rev-vdW-DF2 predicts that hafnium diselenide in C2/m, no. 12 has a volume per atom of 25 A^3/atom.

r²SCAN+rVV10 predicts that GeBiSbTe4 in P2_1/m, no. 11 has a volume per atom of 32 A^3/atom.

DFT (PBEsol) gives FrKI2 in R-3m a volume per atom of 50 A^3/atom.

DFT (PBEsol) gives Nb2Co3Sn in P63/mmc a volume per atom of 14 A^3/atom.

DFT (PBEsol) predicts that rubidium niobium chloride (Rb2NbCl6) in Fm-3m, no. 225 has a volume per atom of 27 A^3/atom.

HSE06 hybrid DFT predicts that indium rhodium oxide (InRhO3) in Pnma, no. 62 has a volume per atom of 11 A^3/atom.

r2SCAN meta-GGA gives YAgSn intermetallic in P6_3mc, no. 186 a volume per atom of 24 A^3/atom.

CHGNet 0.3.0 (machine-learned potential) gives fcc neptunium dihydride (remark: not the ground state) a volume per atom of 12 A^3/atom.

DFT (PBEsol) gives Al2BNP2 in Cm, no. 8 a volume per atom of 14 A^3/atom.

DFT (PBEsol) gives In12C2PN3 in P1, no. 1 a volume per atom of 18 A^3/atom.

HSE06 hybrid DFT predicts that manganese iron boride (MnFeB8) in P2/m, no. 10 has a volume per atom of 7 A^3/atom.

r2SCAN meta-GGA gives yttrium scandium antimonide (YSc3Sb4) in Cmmm, no. 65 a volume per atom of 27 A^3/atom.

r2SCAN meta-GGA gives Ba2La2SiGe3 in Cm, no. 8 a volume per atom of 30 A^3/atom.

PET-MAD-S 1.6 (machine-learned potential) predicts that Zn5IrPd10 intermetallic in Immm, no. 71 has a volume per atom of 14 A^3/atom.

MACE-MPA-0 (machine-learned potential) predicts that FeCo5Pd intermetallic in R3m, no. 160 has a volume per atom of 12 A^3/atom.

DFT (PBEsol) gives cadmium zinc telluride (CdZn2Te3) in Imm2, no. 44 a volume per atom of 30 A^3/atom.